Computed values

Within HSE06@PBE, the (11-20) surface of InAl2P3 (space group P3m1) (7.9 Å film) is found to have a theoretical energy gap of 2.1 eV.